Simulation summary

Fe3Co2 (R-3m) by SevenNet-0 (machine-learned potential) => volume per atom 11 Å³/atom
HfO6PbSrTi (Pmmm) by PBEsol => calculated band gap E_g 2.2 eV
iron antimonide FeSb (P6_3/mmc), (11-20) surface, film thickness 6.0 Å by PBEsol => mean density of states in a window of roughly ±0.2 eV centred on E_F 1.628 states/eV per atom, spin polarization P close to the Fermi level -62.47 %, maximum spin magnetic moment on a single atom 2.535 μ_B
ordered W0.5Mo0.5N (P3m1) by PBEsol => B_0 302 GPa
Ge3N8SiSn2 (Pm) by PBEsol => effective mass of electrons 0.23 m0
GaSb3Se4Te2, neutral Sb vacancy defect (site 2 of 3) in a sheet, calculated in a cell of 20 atoms by r2SCAN+D3(BJ) => calculated largest E_g near the Fermi energy 0.961 eV, calculated occupied-unoccupied gap 0.000 eV
CNTaTi (R3m), neutral N-on-C antisite defect, calculated in a cell of 28 atoms by PBEsol => mean density of states in a window of roughly ±0.4 eV centred on E_F 0.341 states/eV per atom
CGe3(11-20) surface (R3m), film thickness 7.1 Å by LDA => average nearest-neighbor distance ⟨d_NN⟩ 2.071 Å, height difference between the highest and lowest nuclei in the film 6.770 Å, minimum distance between any two atoms 1.908 Å
Fe-Ni compound Fe2Ni, (10-10) film, t_film ≈ 10 Å, surface ∥ parent {211}_cubic, outermost Fe → Ru by PBE => calculated band gap E_g 0.0 eV
Ca2SbCl (P3m1) by PET-OMAD-S (machine-learned potential) => volume per atom 33 Å³/atom
2H-WTe2 (P63/mmc) by GLLB-SC => calculated minimum direct band gap 1.316 eV
CGePbSi (R3m) by PBEsol => volume per atom 20 Å³/atom